| Formula | System | Method | Remark | Binding energy per atom relative to isolated adatoms (positive = bound) [eV] | E_(N−1) + E_1 − E_N (adsorbed clusters and isolated adatom) [eV] | Energy per metal atom referenced to the bulk phase of the metal [eV] | E_b = (E_slab + n E_atom − E_cluster/slab)/n [eV] | Dissociation energy into adsorbed 2-atom and 2-atom clusters [eV] |
|---|---|---|---|---|---|---|---|---|
| 4-atom Mo cluster on TiN(111), with a full layer of O in the places of the next N, and H on one O in three | lowest-energy structure found, unreacted with the surface | PBEsol | the same calculation in r2SCAN+rVV10 missed its lab check; rests on an intact structure that is metastable against reacting with the surface; a cluster reacted with the surface in this method; an idealized termination | 1.33 | 2.28 | 3.22 | 3.90 | 2.61 |